Q: What does PBEsol give for NaAg2Al3O6 (C2/m, no. 12) (remark: doubtful: the cell and its end members may not have kept one structure)?
A: The energy relative to the composition-weighted average of NaAlO2 and AgAlO2 in their R-3m forms is 31.19 meV/atom.